Ti substituting for Al at the Σ5 (310)[001] symmetric tilt grain boundary in L12 Al3Sc, solute concentration per unit boundary area: 1.89 nm⁻² by PBEsol + Landauer transport (remark: the same calculation in r2SCAN missed its lab check on pure metals' clean boundaries; what a magnetic solute adds depends strongly on the functional; the functionals differ on the solute's moment; may not be converged; its magnetic state is unsure) -> specific resistance added to the clean boundary's 0.090 fΩ m², specific resistance 1.85 fΩ m², mean electron reflection probability 51.8 %, Landauer conductance per area 0.2797 ×10¹⁵ S/m²
aqueous [Ru(SO4)(OH)(H2O)4] complex, octahedral, doublet, ligand bound by 1 sulfuryl O; ligand, in any protonation state: sulfate by B3LYP-D4/C-PCM with 12 explicit outer waters -> mean bond length from Ru to the ligand's sulfuryl O 2.035 Å, mean bond length from Ru to hydroxide 1.951 Å, mean bond length from Ru to water 2.114 Å, number of hydrogen bonds donated to the outer waters 7, number of hydrogen bonds accepted from the outer waters 7
aqueous cleavage of the Si-O bond of Si(CH2Cl)(OH)2-OSiH3 (a cluster model of a low-k film or a silane's monolayer) by acid hydrolysis with H3O⁺, 1 M etchant, 3 more waters treated explicitly, associative channel by ωB97M-V/C-PCM//B3LYP-D4 (remark: this method missed its lab check; in ωB97M-V/SMD it lies below a neighboring minimum, so is no barrier from that side; probably too high, as the hydronium must stay beside the bond) -> Gibbs energy of the first transition state relative to the separated reactants (Si-O forms and H transfer, 25 °C) 87.8 kJ/mol
Si2N2O [Cmc21], Al on Si's site next to interstitial H, charge +1, spin 1/2, about C1 symmetry, nucleus: O with 2 Si at 1.60 to 1.64 Å, 2.64 Å from the atom with the most spin by r2SCAN on HSE06 geometries (remark: in a test radical the isotropic part was over 25% off the all-electron value) -> isotropic ¹⁷O hyperfine coupling a -10.3 MHz, axial ¹⁷O hyperfine coupling b (A∥ = a + 2b) -6.13 MHz
SiCl3N(CH3)2 on Si-terminated tetragonal WSi2(112) by rev-vdW-DF2 -> zero-point energy change on adsorption 0.04 eV, net Bader charge on the adsorbate -0.03 e, work function change on adsorption (one adsorbate per 1.24 nm²) -0.78 eV, highest harmonic wavenumber of the adsorbate 3037 cm-1
gaseous MoOCl(NMe2), name: chloro(dimethylamido)oxomolybdenum by B2GP-PLYP-D3(BJ)//ωB97X-D3(BJ) (remark: not checked against measurements; a ground state's spin is unsure; spin-contaminated) -> vertical ionization energy 7.96 eV, adiabatic ionization energy 7.42 eV
O vacancy in the vicinity of the a-InGa3Zn2O8/a-Al2O3 interface, 2.0 Å from interface 1 on the amorphous Al2O3 side by HISS (remark: one site in one model; one charge is only metastable; includes a wider rearrangement of the stack; an unsure charge correction; a lower structure may be missing; the same calculation in HSE06 missed its lab check) -> transition level above valence band of amorphous InGa3Zn2O8 (+2/+1) 5.02 eV, transition level above valence band of amorphous InGa3Zn2O8 (+2/0) 3.99 eV
gaseous Sn(OH)3, name: trihydroxotin by ωB97X-D3(BJ) -> Sn-O distance (center to ligand) 1.968 Å, O-Sn-O angle 106 degrees
single Ni adatom on suspended monolayer 1H (trigonal prismatic) MoS2 with one Mo site occupied by Nb by rev-vdW-DF2 on r2SCAN+rVV10 geometries (remark: not checked against measurements; the path crosses beside the opening) -> barrier to pass through the sheet from where it lands 3.18 eV
wurtzite-type AlN with boron substituted on 6.25% of the cation sites, stress-free, Al45B3N48 SQS supercell, one configuration by r²SCAN (remark: the same calculation in HSE06 missed its lab check) -> calculated band gap (counting any defect levels) 4.94 eV
clean molybdenum (110) surface, reaction Et* + H* → C2H6 (ligand's removal by adsorbed hydrogen; following C2H6 → Et* + H*), surface supercell of 1.12 nm² by rev-vdW-DF2//r2SCAN+rVV10 (remark: not checked against measurements) -> activation barrier 1.40 eV, reverse barrier (from the adsorbed products) 0.64 eV
clean (110) surface of tungsten, reaction Zr(NMe2)4 → C8H23N4Zr* + H* (by C-H scission; Zr(NMe2)4 = tetrakis(dimethylamido)zirconium) at a full inhibitor layer of butanethiol (bound by BuSH → C4H9* + S* + ½ H2; 2.7 per nm²), supercell area of 1.48 nm² by r2SCAN+rVV10 -> Bader charge of the reacting W atom at the transition state 0.32 e, Bader charge of the reacting C atom at the transition state 0.52 e, Bader charge of the reacting H atom at the transition state -0.26 e
O vacancy with 2 added H atoms near the amorphous HfO2/amorphous InGaZnO4 interface, 2.4 Å from interface 1 on the amorphous InGaZnO4 side by r²SCAN (remark: one site in one model; one charge is only metastable; the glass itself may hold the carrier; the passivant doesn't stay bonded at the defect; includes a wider rearrangement of the stack; the same calculation in HSE06 missed its lab check) -> transition level above valence band of amorphous InGaZnO4 (+4/+2) 2.13 eV
Ru_Hf point defect in suspended monolayer 1T-HfS2 by r2SCAN+rVV10 + SOC (remark: an unsure charge correction; such values missed their lab check) -> transition level above valence band (+2/+1) -1.15 eV, transition level below conduction band (+2/+1) 2.72 eV, transition level relative to the vacuum level (+2/+1) -7.79 eV
reaction Ru(CH3C(O)CHC(CH2)O)(acac)(CO)2* → Ru(acac)(CO)2* + CH3C(O)CHC(CH2)O* on Ru(0001) precovered with 15.7 Si per nm², 1.59 nm² cell, acac: acetylacetonate by harmonic transition-state theory on r2SCAN+rVV10//rev-vdW-DF2 (remark: the same calculation in rev-vdW-DF2 missed its lab check on clean surfaces' barriers; an adsorbed state may be short-lived; the search may have missed a lower arrangement of the layer; the barrier may be far too high, as the top wasn't joined to the reactant; no saddle, as the path falls straight to the products; further bonds break past the saddle) -> log10 of the forward rate constant in s⁻¹ (200 °C) 9.9, log10 of the forward rate constant in s⁻¹ (300 °C) 10.2, log10 of the forward rate constant in s⁻¹ (400 °C) 10.5
in-layer H interstitial defect in free-standing ML 2H-MoS2 by r2SCAN+rVV10 (remark: depends on the cell's size; the same atoms are lower as another defect; such values missed their lab check) -> transition level above valence band (0/-1) 2.01 eV, transition level below conduction band (0/-1) -0.24 eV, transition level relative to the vacuum level (0/-1) -4.15 eV
zinc-blende GeSi [F-43m], Fe on Si's site by r2SCAN with HSE06 band edges (remark: such peaks were too low in GaN; this method missed its lab check on levels) -> emission peak if radiative (hole capture at charge -1) 0.59 eV
the gas-phase oxidative addition Ni(CO)3 + HCl → NiHCl(CO)3 by ωB97X-D3(BJ) -> reaction entropy at 298 K and 1 bar -135.9 J/(mol K), zero-point contribution to the reaction enthalpy 6.3 kJ/mol
O vacancy complexed with added hydrogen near the interface of a Si4O5N2 film with its Si(001) substrate, 0.3 Å from interface 1 on the amorphous Si4O5N2 side by HISS (remark: one site in one model; not checked against measurements) -> passivation reaction energy (negative if exothermic) exchanging atoms with H2 molecules (Fermi level at mid-gap of Si) 0.15 eV
rutile TiO2, (101)-oriented film under -1% biaxial strain, space group P21/c by DD-PBE0 on r2SCAN+rVV10 geometries (remark: not checked against measurements) -> calculated band gap 3.00 eV
cubic boron arsenide [F-43m], Si substitutional on B (Si_B), most favourable atomic arrangement for each defect charge by HSE06 (remark: not checked against measurements) -> isotropic principal value of the elastic dipole (positive if it expands the crystal) (charge +1, Fermi level at the valence band top) 12.7 eV
indium gallium oxide (amorphous, 1 In per 1 Ga), O atom (bonded to 3 In; 2.71 Å from the defect) at an O vacancy holding two H (charge 0; as two H on metals; the missing O was bonded to 2 In and 1 Ga; nearest metals Ga at 1.9 Å, In at 2.1 Å, In at 2.2 Å, Ga at 3.6 Å and In at 3.7 Å) by r²SCAN (remark: not checked against measurements; a learned potential made the glass; with the core hole its sign may differ) -> initial-state O 1s binding-energy shift (relative to its element's mean in the defect-free film) -0.26 eV, initial-state O 1s binding-energy shift (relative to the same atom without the defect) 0.21 eV
LaTe3 [Cmcm], r2SCAN structure, axes a < c < b by r2SCAN + SOC (remark: without dispersion, so weakly bound layers or chains may lie too far apart) -> mean Fermi velocity 14.1 ×10⁵ m/s
gallium zinc oxide (amorphous, 1 Ga per 1 Zn), Zn atom (bonded to 4 O and 1 H; to 4 O without the defect; 1.91 Å from the defect) at an O vacancy holding one H (charge -1; as H on metal; the missing O was bonded to 2 Ga and 1 Zn; nearest metals Ga at 1.9 Å, Zn at 1.9 Å, Ga at 2.4 Å, Zn at 3.2 Å and Ga at 3.3 Å) by r²SCAN (remark: not checked against measurements; a learned potential made the glass; metals trap two of the electrons, and in HSE06 such forms are almost never as stable as charge +1; without the cell's charged background, about 0.2 eV higher per unit of positive charge; with the core hole its sign may differ) -> initial-state Zn 1s binding-energy shift (relative to its element's mean in the defect-free film) 0.31 eV, initial-state Zn 1s binding-energy shift (relative to the same atom without the defect) 0.23 eV